At the TPSS level, a nanosheet of SnPtSSe3 (remark: doubtful: it includes the strain energy of another functional's geometry) shows an energy of mixing from Pt2SSe3 and Sn2SSe3 as such sheets of -10.3 meV/atom.